{"formula": "monoclinic Ga2O3", "case": "Ti substituting for Ga, octahedral Ga site, +1 charge state, free-carrier scattering neglected, defect concentration 1×10²⁰ cm⁻³", "xc": "r2SCAN + T-matrix and Boltzmann transport", "remark": "this method missed its lab check on dopants that give free carriers; the change in the bonds probably reaches beyond the atoms calculated; the longest shear waves are probably too slow", "mean phonon-defect scattering rate at 1 THz (mass perturbation only) [ns⁻¹]": 0.0077}
{"formula": "zincblende SiC", "case": "Mo substituting for Si, neutral charge state, spin moment 2 μB, defect density 1×10²⁰ cm⁻³", "xc": "PBEsol (partly with r2SCAN force constants) + T-matrix and Boltzmann transport", "remark": "the same calculation in r2SCAN missed its lab check; leaves out scattering by the defect's spin or reorientation; from a small supercell, whose images affect the defect strongly", "mean phonon-defect scattering rate at 2 THz (mass perturbation only) [ns⁻¹]": 0.55, "mean phonon-defect scattering rate at 3 THz (mass perturbation only) [ns⁻¹]": 4.1, "mean phonon-defect scattering rate at 4 THz (mass perturbation only) [ns⁻¹]": 25, "mean phonon-defect scattering rate at 6 THz (mass perturbation only) [ns⁻¹]": 290, "mean phonon-defect scattering rate at 8 THz (mass perturbation only) [ns⁻¹]": 82, "mean phonon-defect scattering rate at 12 THz (mass perturbation only) [ns⁻¹]": 58}
{"formula": "alpha-Al2O3", "case": "Co substituting for Al, defect conc. 1E20/cm3, q = -1, 3 unpaired e⁻, excl. free-carrier scattering", "xc": "PBEsol (partly with r2SCAN force constants) + T-matrix and Boltzmann transport", "remark": "the same calculation in r2SCAN missed its lab check on dopants that give free carriers; leaves out scattering by the defect's spin or reorientation", "mean phonon-defect scattering rate at 2 THz (mass perturbation only) [ns⁻¹]": 0.13, "mean phonon-defect scattering rate at 3 THz (mass perturbation only) [ns⁻¹]": 0.81, "mean phonon-defect scattering rate at 4 THz (mass perturbation only) [ns⁻¹]": 3.7, "mean phonon-defect scattering rate at 6 THz (mass perturbation only) [ns⁻¹]": 65, "mean phonon-defect scattering rate at 8 THz (mass perturbation only) [ns⁻¹]": 71, "mean phonon-defect scattering rate at 12 THz (mass perturbation only) [ns⁻¹]": 32}
{"formula": "wurtzite AlN", "sg": "P63mc", "case": "Sc substituting for Al, charge state 0, 1×10²⁰ defects per cm³", "xc": "r2SCAN + T-matrix and Boltzmann transport", "remark": "this method missed its lab check", "mean phonon-defect scattering rate at 2 THz (mass perturbation only) [ns⁻¹]": 0.054, "mean phonon-defect scattering rate at 3 THz (mass perturbation only) [ns⁻¹]": 0.31, "mean phonon-defect scattering rate at 4 THz (mass perturbation only) [ns⁻¹]": 1.2, "mean phonon-defect scattering rate at 6 THz (mass perturbation only) [ns⁻¹]": 13, "mean phonon-defect scattering rate at 8 THz (mass perturbation only) [ns⁻¹]": 36, "mean phonon-defect scattering rate at 12 THz (mass perturbation only) [ns⁻¹]": 27}
{"formula": "zincblende InP", "case": "Sb substituting for In, charge state 0, 1×10²⁰ defects per cm³", "xc": "r2SCAN + T-matrix and Boltzmann transport", "remark": "this method missed its lab check", "mean phonon-defect scattering rate at 0.5 THz (mass perturbation only) [ns⁻¹]": 0.00019, "mean phonon-defect scattering rate at 1 THz (mass perturbation only) [ns⁻¹]": 0.0046, "mean phonon-defect scattering rate at 1.5 THz (mass perturbation only) [ns⁻¹]": 0.060, "mean phonon-defect scattering rate at 2 THz (mass perturbation only) [ns⁻¹]": 0.44, "mean phonon-defect scattering rate at 3 THz (mass perturbation only) [ns⁻¹]": 0.40}
{"formula": "periclase (MgO)", "case": "Sr substituting for Mg, charge state 0, 1×10²⁰ defects per cm³", "xc": "r2SCAN + T-matrix and Boltzmann transport", "remark": "this method missed its lab check", "mean phonon-defect scattering rate at 2 THz (mass perturbation only) [ns⁻¹]": 0.84, "mean phonon-defect scattering rate at 3 THz (mass perturbation only) [ns⁻¹]": 7.5, "mean phonon-defect scattering rate at 4 THz (mass perturbation only) [ns⁻¹]": 69, "mean phonon-defect scattering rate at 6 THz (mass perturbation only) [ns⁻¹]": 120, "mean phonon-defect scattering rate at 8 THz (mass perturbation only) [ns⁻¹]": 32, "mean phonon-defect scattering rate at 12 THz (mass perturbation only) [ns⁻¹]": 20}
{"formula": "cubic diamond (C)", "case": "substitutional Sc impurity, defects of charge -1 at 1 × 10²⁰ cm⁻³, no scattering by free electrons or holes", "xc": "PBEsol (partly with r2SCAN force constants) + T-matrix and Boltzmann transport", "remark": "the same calculation in r2SCAN missed its lab check on dopants that give free carriers; from a small supercell, whose images affect the defect strongly", "mean phonon-defect scattering rate at 4 THz (mass perturbation only) [ns⁻¹]": 0.40, "mean phonon-defect scattering rate at 6 THz (mass perturbation only) [ns⁻¹]": 2.8, "mean phonon-defect scattering rate at 8 THz (mass perturbation only) [ns⁻¹]": 14, "mean phonon-defect scattering rate at 12 THz (mass perturbation only) [ns⁻¹]": 260, "mean phonon-defect scattering rate at 16 THz (mass perturbation only) [ns⁻¹]": 99, "mean phonon-defect scattering rate at 24 THz (mass perturbation only) [ns⁻¹]": 73}
{"formula": "zinc-blende GaAs", "sg": "F-43m", "case": "Ge on As's site, charge -1, no free-carrier scattering, 1e20 defects/cm³", "xc": "HSE06 (partly with r2SCAN force constants) + T-matrix and Boltzmann transport", "remark": "the same calculation in r2SCAN missed its lab check on dopants that give free carriers; the change in the bonds probably reaches beyond the atoms calculated", "mean phonon-defect scattering rate at 0.5 THz (mass perturbation only) [ns⁻¹]": 1.1e-05, "mean phonon-defect scattering rate at 1 THz (mass perturbation only) [ns⁻¹]": 0.00021, "mean phonon-defect scattering rate at 1.5 THz (mass perturbation only) [ns⁻¹]": 0.0015, "mean phonon-defect scattering rate at 2 THz (mass perturbation only) [ns⁻¹]": 0.010, "mean phonon-defect scattering rate at 3 THz (mass perturbation only) [ns⁻¹]": 0.023, "mean phonon-defect scattering rate at 4 THz (mass perturbation only) [ns⁻¹]": 0.0073}
{"formula": "c-BP", "case": "Y substituting for B, 1×10²⁰ cm⁻³ neutral defects, Y displaced from the lattice site after relaxation", "xc": "r2SCAN + T-matrix and Boltzmann transport", "remark": "this method missed its lab check", "mean phonon-defect scattering rate at 1.5 THz (mass perturbation only) [ns⁻¹]": 0.25, "mean phonon-defect scattering rate at 2 THz (mass perturbation only) [ns⁻¹]": 0.91, "mean phonon-defect scattering rate at 3 THz (mass perturbation only) [ns⁻¹]": 7.4, "mean phonon-defect scattering rate at 4 THz (mass perturbation only) [ns⁻¹]": 58, "mean phonon-defect scattering rate at 6 THz (mass perturbation only) [ns⁻¹]": 210, "mean phonon-defect scattering rate at 8 THz (mass perturbation only) [ns⁻¹]": 81}
{"formula": "ZnInGaO4", "sg": "R3m", "case": "Na substituting for Zn, ordered structure, -1 charge state, defect concentration 1×10²⁰ cm⁻³, electron-phonon scattering neglected", "xc": "r2SCAN + T-matrix and Boltzmann transport", "remark": "this method missed its lab check on dopants that give free carriers; the change in the bonds probably reaches beyond the atoms calculated; the real, disordered material conducts heat much less well", "mean phonon-defect scattering rate at 0.5 THz (mass perturbation only) [ns⁻¹]": 0.0021, "mean phonon-defect scattering rate at 1 THz (mass perturbation only) [ns⁻¹]": 0.034, "mean phonon-defect scattering rate at 1.5 THz (mass perturbation only) [ns⁻¹]": 0.18, "mean phonon-defect scattering rate at 2 THz (mass perturbation only) [ns⁻¹]": 0.64, "mean phonon-defect scattering rate at 3 THz (mass perturbation only) [ns⁻¹]": 7.4, "mean phonon-defect scattering rate at 4 THz (mass perturbation only) [ns⁻¹]": 20}
{"formula": "zincblende Ge0.5Si0.5", "case": "Al substituting for Si, ordered structure, -1 charge state, defect concentration 1×10²⁰ cm⁻³, electron-phonon scattering neglected", "xc": "PBEsol (partly with r2SCAN force constants) + T-matrix and Boltzmann transport", "remark": "the same calculation in r2SCAN missed its lab check on dopants that give free carriers; the change in the bonds probably reaches beyond the atoms calculated; the real, disordered material conducts heat much less well", "mean phonon-defect scattering rate at 0.5 THz (mass perturbation only) [ns⁻¹]": 2.8e-06, "mean phonon-defect scattering rate at 1 THz (mass perturbation only) [ns⁻¹]": 4.8e-05, "mean phonon-defect scattering rate at 1.5 THz (mass perturbation only) [ns⁻¹]": 0.00029, "mean phonon-defect scattering rate at 2 THz (mass perturbation only) [ns⁻¹]": 0.0015, "mean phonon-defect scattering rate at 3 THz (mass perturbation only) [ns⁻¹]": 0.016, "mean phonon-defect scattering rate at 4 THz (mass perturbation only) [ns⁻¹]": 0.013}
{"formula": "zinc-blende GaP", "sg": "F-43m", "case": "In on Ga's site, neutral, 1e20 defects/cm³", "xc": "r2SCAN + T-matrix and Boltzmann transport", "remark": "this method missed its lab check", "mean phonon-defect scattering rate at 0.5 THz (mass perturbation only) [ns⁻¹]": 0.0039, "mean phonon-defect scattering rate at 1 THz (mass perturbation only) [ns⁻¹]": 0.078, "mean phonon-defect scattering rate at 1.5 THz (mass perturbation only) [ns⁻¹]": 0.59, "mean phonon-defect scattering rate at 2 THz (mass perturbation only) [ns⁻¹]": 4.2, "mean phonon-defect scattering rate at 3 THz (mass perturbation only) [ns⁻¹]": 30}
{"formula": "wurtzite ZnO", "case": "Y substituting for Zn, defects of charge +1 at 1 × 10²⁰ cm⁻³, no scattering by free electrons or holes", "xc": "PBEsol (partly with r2SCAN force constants) + T-matrix and Boltzmann transport", "remark": "the same calculation in r2SCAN missed its lab check on dopants that give free carriers; the longest shear waves are probably too slow", "mean phonon-defect scattering rate at 0.5 THz (mass perturbation only) [ns⁻¹]": 0.0017, "mean phonon-defect scattering rate at 1 THz (mass perturbation only) [ns⁻¹]": 0.027}
{"formula": "cubic In2O3", "case": "Al substituting for In, In site with S6 symmetry, charge state +2, free-carrier scattering neglected, defect concentration 1 × 10²⁰ cm⁻³", "xc": "PBEsol (partly with r2SCAN force constants) + T-matrix and Boltzmann transport", "remark": "the same calculation in r2SCAN missed its lab check on dopants that give free carriers; rough, as an atom is too loosely held to be harmonic", "mean phonon-defect scattering rate at 0.5 THz (mass perturbation only) [ns⁻¹]": 0.0097, "mean phonon-defect scattering rate at 1 THz (mass perturbation only) [ns⁻¹]": 0.15, "mean phonon-defect scattering rate at 1.5 THz (mass perturbation only) [ns⁻¹]": 0.70, "mean phonon-defect scattering rate at 2 THz (mass perturbation only) [ns⁻¹]": 2.2, "mean phonon-defect scattering rate at 3 THz (mass perturbation only) [ns⁻¹]": 16, "mean phonon-defect scattering rate at 4 THz (mass perturbation only) [ns⁻¹]": 33}
{"formula": "Si-I", "case": "substitutional Au impurity, defects of charge -1 at 1 × 10²⁰ cm⁻³, no scattering by free electrons or holes", "xc": "HSE06 (partly with r2SCAN force constants) + T-matrix and Boltzmann transport", "remark": "the same calculation in r2SCAN missed its lab check on dopants that give free carriers; rough, as its electronic state depends on the k-points; the force constants are rough", "mean phonon-defect scattering rate at 1 THz (mass perturbation only) [ns⁻¹]": 1.3, "mean phonon-defect scattering rate at 1.5 THz (mass perturbation only) [ns⁻¹]": 12, "mean phonon-defect scattering rate at 2 THz (mass perturbation only) [ns⁻¹]": 140, "mean phonon-defect scattering rate at 3 THz (mass perturbation only) [ns⁻¹]": 150, "mean phonon-defect scattering rate at 4 THz (mass perturbation only) [ns⁻¹]": 76, "mean phonon-defect scattering rate at 6 THz (mass perturbation only) [ns⁻¹]": 74}
{"formula": "zincblende AlAs", "case": "Sn substituting for As, defects of charge -1 at 1 × 10²⁰ cm⁻³, no scattering by free electrons or holes", "xc": "HSE06 (partly with r2SCAN force constants) + T-matrix and Boltzmann transport", "remark": "the same calculation in r2SCAN missed its lab check on dopants that give free carriers", "mean phonon-defect scattering rate at 0.5 THz (mass perturbation only) [ns⁻¹]": 0.0055, "mean phonon-defect scattering rate at 1 THz (mass perturbation only) [ns⁻¹]": 0.11, "mean phonon-defect scattering rate at 1.5 THz (mass perturbation only) [ns⁻¹]": 0.81, "mean phonon-defect scattering rate at 2 THz (mass perturbation only) [ns⁻¹]": 5.3, "mean phonon-defect scattering rate at 3 THz (mass perturbation only) [ns⁻¹]": 23, "mean phonon-defect scattering rate at 4 THz (mass perturbation only) [ns⁻¹]": 14}
{"formula": "zincblende AlP", "sg": "F-43m", "case": "Si substituting for P, defects of charge -1 at 1 × 10²⁰ cm⁻³, no scattering by free electrons or holes", "xc": "r2SCAN + T-matrix and Boltzmann transport", "remark": "this method missed its lab check on dopants that give free carriers; the change in the bonds probably reaches beyond the atoms calculated", "mean phonon-defect scattering rate at 1 THz (mass perturbation only) [ns⁻¹]": 0.00038, "mean phonon-defect scattering rate at 1.5 THz (mass perturbation only) [ns⁻¹]": 0.0021, "mean phonon-defect scattering rate at 2 THz (mass perturbation only) [ns⁻¹]": 0.0074, "mean phonon-defect scattering rate at 3 THz (mass perturbation only) [ns⁻¹]": 0.057, "mean phonon-defect scattering rate at 4 THz (mass perturbation only) [ns⁻¹]": 0.29, "mean phonon-defect scattering rate at 6 THz (mass perturbation only) [ns⁻¹]": 0.45}
{"formula": "cubic BAs", "sg": "F-43m", "case": "P substituting for B, charge state 0, 1×10²⁰ defects per cm³", "xc": "r2SCAN + T-matrix and Boltzmann transport", "remark": "this method missed its lab check; rough, as its electronic state depends on the k-points", "mean phonon-defect scattering rate at 1.5 THz (mass perturbation only) [ns⁻¹]": 0.017, "mean phonon-defect scattering rate at 2 THz (mass perturbation only) [ns⁻¹]": 0.057, "mean phonon-defect scattering rate at 3 THz (mass perturbation only) [ns⁻¹]": 0.37, "mean phonon-defect scattering rate at 4 THz (mass perturbation only) [ns⁻¹]": 2.0, "mean phonon-defect scattering rate at 6 THz (mass perturbation only) [ns⁻¹]": 4.2, "mean phonon-defect scattering rate at 8 THz (mass perturbation only) [ns⁻¹]": 1.1}